Simulation summary

Crystal, Space group, System, Theory, Remark, Result
MgCo7O8, P3m1, -, PBE, not the ground state, largest spin moment on one atom 2.547 μB
TaNbSi₂, P4/mmm, -, PBE, -, density 8.021 g/cm³; mean distance to the nearest neighbour 2.574 Å; lattice constant a 3.640 Å; lattice constant c 5.155 Å; mean distance from the Si site to its 6 nearest neighbours 2.575 Å
BiSr, Cmcm, -, WC, -, density of states within about 0.2 eV of the Fermi level 0.735 states/eV per atom; mean Fermi velocity 3.976 10⁵ m/s
Be₄I₅Br₃, P1, under 1.5 GPa pressure, PBEsol+D3(BJ)+SOC, -, hole mass (harmonic mean over directions) 0.673 m_e
CuCo₅, P3̄m1, (0001)-plane biaxial strain: +1.6%, MACE-MPA-0 (machine-learned potential), -, "energy relative to the unstrained cell 6.870 meV/atom; mean in-plane stress, positive in tension 5.952 GPa"
RuAs₄, P1̄, -, PET-OMAD-S (machine-learned potential), -, lowest optical phonon at the zone centre (negative if imaginary) 96.60 cm⁻¹
GaScO₃, C2/c, -, PBEsol, -, mean distance from the Ga site to its 4 nearest neighbours 1.889 Å
Ti₂SrCaO₆, P4/mmm, -, MACE-MPA-0+D3(BJ) (machine-learned potential), -, energy of formation -3.35 eV per atom